DFT results

Within mBJ, BeAl2SiN4 (I-42m) is found to have a mean electron mass of 0.41 m_e.

CsGaPH (P3m1, No. 156) was studied in r2SCAN, where its mean electron mass equals 0.17 m_e.

SrInAlTeSe3 (Aem2) was studied in r2SCAN, where its mean electron mass equals 0.28 m_e.

AgInSnTeSe3 (P1) was studied in PBEsol+D3(BJ), where its mean electron mass equals 0.10 m_e.